Simulation summary

- Au2ZnCl4 [I-4, no. 82]: DFT (r2SCAN) electron band mass 0.34 m₀
- Na3Ba3AsSb2 [P-62m, no. 189]: DFT (r2SCAN) electron band mass 0.27 m₀
- NaLiBeS2 [Ima2, no. 46]: DFT (r2SCAN) electron band mass 0.79 m₀
- Al6P5As [Pmm2]: DFT (LDA) electron band mass 0.31 m₀
- Ga2STe2 [Cc, no. 9]: DFT-PBEsol electron band mass 0.25 m₀
- YCuMo2O8 [P-1, no. 2]: SOGGA electron band mass 1.27 m₀
- Sr6As3I2Cl [C2/m, no. 12]: DFT (r2SCAN) (remark: doubtful) electron band mass 0.44 m₀
- Sr2Ca2Mg2Sb3As [Cm, no. 8]: HISS electron band mass 0.29 m₀
- MgAl2SiO6 [R-3, no. 148]: r²SCAN+D3(BJ) electron band mass 0.40 m₀
- Ca2Zn2OSe2F2 [I4/mmm, no. 139]: TASK (remark: doubtful) electron band mass 0.38 m₀
- CuAgCdSnS2Se2 [P1, no. 1]: HISS electron band mass 0.15 m₀
- ScGaAlN3 [I4mm]: TASK (remark: doubtful) electron band mass 0.34 m₀
- BaCa8As5P [P1, no. 1]: DFT (r2SCAN) (remark: doubtful) electron band mass 0.75 m₀
- LiAg2NbSe2S2 [P2, no. 3]: optB88-vdW (remark: doubtful) electron band mass 1.18 m₀
- HgRh2O4 [Fd-3m, no. 227]: DFT-PBEsol electron band mass 0.49 m₀
- CaZrP2O8 [C2/m, no. 12]: r²SCAN+D3(BJ) electron band mass 1.65 m₀
- KRb3Br3ClF4 [Amm2, no. 38]: DFT (LDA) electron band mass 1.02 m₀
- MgCu2SiSSe3 [Cm, no. 8]: DFT (LDA) electron band mass 0.15 m₀
- Ag2SOH2 [Pmn2_1, no. 31]: DFT (r2SCAN) electron band mass 0.81 m₀
- SrCaMgTeO6 [Cm, no. 8]: DFT (r2SCAN) electron band mass 0.50 m₀
- ScGaAl2N4 [Pmm2, no. 25]: DFT-PBEsol electron band mass 0.51 m₀
- InAl4As2Sb3 [Cm, no. 8]: rev-vdW-DF2 electron band mass 0.07 m₀
- Cs2RbAgF4 [Immm, no. 71]: DFT-PBEsol electron band mass 0.62 m₀
- strontium pyroniobate [C2/m, no. 12]: DFT-PBEsol (remark: doubtful) electron band mass 2.00 m₀